Simulation summary

formula	system	functional	remark	dissociation energy (T = 0 K) [eV]
the gas-phase dissociation TiCl3(OH)⁺ → TiCl3⁺ + OH	-	ωB97M-V//ωB97X-D3(BJ)	not checked against measurements	2.42
gas-phase decomposition of the TaCl(OH)⁻ anion to OH⁻ and neutral TaCl	-	ωB97M-V//ωB97X-D3(BJ)	not checked against measurements; includes a large, rough spin-orbit shift; a ground state's spin is unsure	4.95
the gas-phase dissociation GeHEt⁺ → GeH + C2H5⁺	-	ωB97M-V//ωB97X-D3(BJ)	not checked against measurements	2.35
the gas-phase dissociation Co(CO)(NO)(N2)⁻ → Co(CO)(N2)⁻ + NO	-	ωB97M-V//ωB97X-D3(BJ)	not checked against measurements; the double hybrid and the other functionals disagree; spin-contaminated	2.18
the gas-phase dissociation PPhCl2⁺ → PPhCl⁺ + Cl	-	ωB97M-V//ωB97X-D3(BJ)	not checked against measurements	2.09
gas-phase F-loss channel [TiF2(OH)2]⁺ → [TiF(OH)2]⁺ + F	-	ωB97M-V//ωB97X-D3(BJ)	not checked against measurements	2.25
gas-phase Cl-loss channel [SnCl(NH2)]⁺ → [Sn(NH2)]⁺ + Cl	-	ωB97M-V//ωB97X-D3(BJ)	not checked against measurements	1.65
gas-phase dissociation Ti(MeCp)I3⁺ (rearranged) → Ti(MeCp)I2⁺ + I	-	ωB97M-V//ωB97X-D3(BJ)	not checked against measurements	1.24
gas-phase dissociation GeH2(tBu)⁺ → GeH2⁺ (as loosely held pieces) + tBu	-	ωB97M-V//ωB97X-D3(BJ)	not checked against measurements	3.52
gas-phase dissociation Ge(OH)(acac)⁺ → Ge(OH)⁺ + acac	acac: acetylacetonato	ωB97M-V//ωB97X-D3(BJ)	not checked against measurements	2.78
gas-phase elimination of an atomic fluorine anion from TeO2F⁻ to leave TeO2	-	ωB97M-V//ωB97X-D3(BJ)	not checked against measurements	3.57
gas-phase dissociation PH2(SMe)⁺ → PH(SMe) + H⁺	-	ωB97M-V//ωB97X-D3(BJ)	not checked against measurements	8.01
the gas-phase dissociation AlHPh⁺ → AlH + Ph⁺	-	ωB97M-V//ωB97X-D3(BJ)	not checked against measurements	4.03
the gas-phase dissociation TiCl4(CO)⁺ → TiCl4⁺ + CO	-	ωB97M-V//ωB97X-D3(BJ)	not checked against measurements	0.83
the gas-phase dissociation ZnMe(OEt)⁺ → ZnMe + OEt⁺ (rearranged)	-	ωB97M-V//ωB97X-D3(BJ)	not checked against measurements	1.08
gas-phase elimination of an atomic oxygen anion from NbO2Br⁻ to leave NbOBr	-	ωB97M-V//ωB97X-D3(BJ)	not checked against measurements; unsure, as CCSD(T) disagrees	7.58
gas-phase F-loss channel [OsF4]⁺ → [OsF3]⁺ + F	-	ωB97M-V//ωB97X-D3(BJ)	not checked against measurements; a ground state's spin is unsure	2.61
gas-phase reaction AlH(NiPr2)⁻ → AlH⁻ + NiPr2	-	ωB97M-V//ωB97X-D3(BJ)	not checked against measurements	3.40
the gas-phase dissociation Ni(C2Me2)(CO)2⁺ → Ni(C2Me2)(CO)⁺ + CO	C2Me2: 2-butyne	ωB97M-V//ωB97X-D3(BJ)	not checked against measurements; far from the other functionals; the double hybrid and the other functionals disagree	0.93
cleavage of free SiH2(C2H4)⁺ into SiH2 and C2H4 with the charge remaining on SiH2	-	ωB97M-V//ωB97X-D3(BJ)	not checked against measurements	2.53
the gas-phase dissociation MoH2F2⁻ → MoH2F⁻ + F	-	ωB97M-V//ωB97X-D3(BJ)	not checked against measurements; a ground state's spin is unsure	5.36
dissociation of isolated SiN⁻ to the Si⁻ + N limit	parent molecule: silicon mononitride	ωB97M-V//ωB97X-D3(BJ)	not checked against measurements; unsure, as CCSD(T) disagrees	6.10
gas-phase dissociation InCl(NEt2)⁻ → In(NEt2)⁻ + Cl	-	ωB97M-V//ωB97X-D3(BJ)	not checked against measurements	4.89
the gas-phase dissociation TaF5(CO)⁻ → TaF5⁻ + CO	-	ωB97M-V//ωB97X-D3(BJ)	not checked against measurements	0.90